anatase O2Ti (I41/amd), Cu interstitial (Cu_{i}) by r²SCAN with HSE06 band edges (remark: further charges may be stable) -> number of unpaired electrons in the +3 charge state 0.00, number of unpaired electrons in the +2 charge state 1, number of unpaired electrons in the +1 charge state 0.00
BNa2O3Rb (Pmmn), F on the O site (F_{O}), on the 2b lattice site at 0.25, 0.75, 0.96 by r²SCAN with HSE06 band edges -> number of unpaired electrons in the +1 charge state 0.00, number of unpaired electrons in the 0 charge state 1, number of unpaired electrons in the -1 charge state 0.00
BeP2Sn (I-42d), Sn-on-P antisite defect (Sn_{P}) by r²SCAN with HSE06 band edges -> number of unpaired electrons in the +1 charge state 0.00, number of unpaired electrons in the 0 charge state 1, number of unpaired electrons in the -1 charge state 0.00
GeO6S2 (P21/c), Li interstitial (Li_{i}) by r²SCAN with HSE06 band edges -> number of unpaired electrons in the +1 charge state 0.00, number of unpaired electrons in the 0 charge state 1